First-principles data

pristine Al(111), band of the symmetric C-H stretch of CH3 bonded to N (2 modes per cell) at the reacting site after the step SiMe3* → SiMe2* + Me* (earlier: SiMe3(NMe2) dissociates at its bond to NMe2), computational cell 1.1 nm² in area; rev-vdW-DF2 (remark: the product may have lower forms); average length of the stretching bonds 1.106 Å
InGaZnO4 (amorphous, surface OH: 6.9 nm⁻²), band of the Si-O stretch of OH bonded to Si (mixed with the bend of OH bonded to Ga and In; bend of OH bonded to two Zn; one mode per cell) at the reacting site after the step O-SiH3* + H2O → O-SiH2(OH)* + H2 (earlier: SiH3(NiPr2) binds at O-H and loses NiPr2 as HNiPr2), computational cell 1.2 nm² in area; DFT-PBEsol (remark: one small patch, and a learned potential made the glass; the product may have lower forms); average length of the stretching bonds 1.639 Å
α-cristobalite SiO2(101) with 4.9 single silanols per nm², band of the O-H stretch of weakly hydrogen-bonded OH bonded to Si (the higher in wavenumber of 2 such; 2 modes per cell) at the reacting site after the step O-Ru(C5H5)* + HCOOH → O-Ru(O2CH)* + CpH (earlier: RuCp2 binds at O-H and loses Cp as CpH), 1.6 nm² cell; DFT-PBEsol (remark: the product may have lower forms); average length of the stretching bonds 0.978 Å
hydroxyl-covered monoclinic HfO2(001) with 7.6 bridged OH groups per nm², band of the O-H stretch of hydrogen-bonded OH bonded to two Hf (one mode per cell) at the reacting site before the step O-H* + O-MoO2Cl* → (O)2MoO2* + HCl (earlier: MoO2Cl2 binds at O-H and loses Cl as HCl), computational cell 1.1 nm² in area; r2SCAN+rVV10; average length of the stretching bonds 1.002 Å; bond-projected interatomic force constant in Cartesian coordinates 32.1 eV/Å²; d(H···O) 1.72 Å
pristine Ru(0001), band of the symmetric C-H stretch of CH3 bonded to N (one mode per cell) at the reacting site after the step NMe2* → NMe* + CH3* (earlier: NMe2 is adsorbed alone), computational cell 1.0 nm² in area; DFT-PBEsol (remark: the product may have lower forms); average length of the stretching bonds 1.105 Å
H-terminated Si(110) (apart from the reaction site), band of the Si-H stretch of SiH bonded to Ge and two Si (one mode per cell) at the reacting site after the step SiH3CH3(g) → SiH2CH3* + H* (at two bonded surface atoms (bare Ge and bare Ge)), computational cell 1.3 nm² in area; rev-vdW-DF2 (remark: the product may have lower forms); average length of the stretching bonds 1.508 Å
bare Mo(110), band of the C-H stretch of CH bonded to two C and Co (the higher in wavenumber of 2 such; 3 modes per cell) at the reacting site after the step CoCp(CO)2 → Co(C5H5)(CO)* + CO*, 1.1 nm² cell; DFT-PBEsol (remark: the product may have lower forms); average length of the stretching bonds 1.091 Å
hydroxylated α-Al2O3(0001), with 15.3 bridging OH per nm², band of the O-H stretch of weakly hydrogen-bonded OH bonded to two Al (one mode per cell) at the reacting site after the step O-H* + Hf(MeCp)2Me(OMe) → O-Hf(MeCp)2(OMe)* + CH4, 1.4 nm² cell; r2SCAN+rVV10 (remark: the product may have lower forms); average length of the stretching bonds 0.961 Å; bond-projected interatomic force constant in Cartesian coordinates 48.8 eV/Å²; d(H···C) 2.52 Å
pristine Rh(111), band of the symmetric C-H stretch of CH3 bonded to O (one mode per cell) at the reacting site before the step OMe* + H* → MeOH (earlier: MeOH dissociates at a bond to H), computational cell 1.0 nm² in area; rev-vdW-DF2; average length of the stretching bonds 1.102 Å
pristine Co(0001), band of the symmetric Co-Cl stretch of Cl bonded to three Co (mixed with the motion of the slab's own bonds; one mode per cell) at the reacting site after the step MoO2Cl2 → MoO2Cl* + Cl*, computational cell 0.8 nm² in area; DFT-PBEsol (remark: the product may have lower forms); average length of the stretching bonds 2.285 Å
bare GaN(10-10), band of the antisymmetric C-H stretch of CH3 bonded to N (the highest in wavenumber of 3 such; 2 modes per cell) at the reacting site after the step Hf(NMe2)4 → Hf(NMe2)3* + NMe2*, computational cell 1.0 nm² in area; DFT-PBEsol (remark: the product may have lower forms); average length of the stretching bonds 1.101 Å
bare AlN(10-10), band of the symmetric N-C stretch of CH3 bonded to N (the lower in wavenumber of 2 such; one mode per cell) at the reacting site after the step Hf(NMe2)4 → Hf(NMe2)3* + NMe2*, computational cell 0.9 nm² in area; HSE06-D3(BJ) (remark: the product may have lower forms); average length of the stretching bonds 1.468 Å